Computed values

(110)-oriented Fe₂CoPtB₂ surface (Fmm2, no. 42), 7.4 Å thick film | DFT (PBEsol) | magnetic moment per atom 0.94 μB per atom
(101)-oriented La₃Cr₂N₆ surface (I4/mmm, no. 139), 7.5 Å thick film | DFT (PBEsol) (remark: doubtful) | magnetic moment per atom 0.13 μB per atom
PrPdGa (Pnma, no. 62) | HISS | magnetic moment per atom 0.71 μB per atom
AgTl2CrCl6 (C2/m), (010) surface, 13.8 Å film | DFT (r2SCAN) | magnetic moment per atom 0.30 μB per atom
CoO (cobalt monoxide) (P6₃mc, no. 186) | PBEsol+SOC (remark: not the ground state) | magnetic moment per atom 0.56 μB per atom
Hf₂VPtSe₆Te₂ (Pm, no. 6) | HSE06+D3(BJ) | magnetic moment per atom 0.15 μB per atom
PtPdNi₂ (R-3m, no. 166) | GAM | magnetic moment per atom 0.53 μB per atom
Cs₂LiFeCl₆, thin (110)-oriented layer, slab thickness of about 14 Å | HISS (remark: not the ground state) | magnetic moment per atom 0.50 μB per atom